* cubic ordered Mg0.75Zn0.25Se [P-43m, #215]: PW91 (remark: doubtful: it includes the strain energy of another functional's geometry) E_mix (ref. ZnSe and MgSe, both F-43m) 10.31 meV per atom